## Au6Cu7 (space group R-3m)
LDA results
density of states within about 0.4 eV of the Fermi energy: 0.308 states/eV per atom

## VPd3, slab model of the (111) surface, about 11 Å thick, with Pt for the outermost Pd
r2SCAN results
magnetic moment: 0.35 Bohr magnetons per atom

## FeSeS (space group P21/c)
PBEsol+DMFT results
maximum dynamically screened moment of a d shell in the paramagnetic state: 0.017 μ_B
largest equal-time local magnetic moment of any d shell: 1.460 μ_B

## LiSrP (space group P-6m2)
PBEsol results
atomic volume: 21.8 Å³/atom